Calculated properties

r²SCAN+rVV10 predicts that Ba4PI3 (Cmmm) has a mean Bader charge on barium atoms of 1.23 e, a mean Bader charge on phosphorus atoms of -2.02 e and a mean Bader charge on iodine atoms of -0.97 e. DFT-r2SCAN gives monoclinic AgPdMg (Cm, #8) a ΔH_f of -0.42 eV per atom.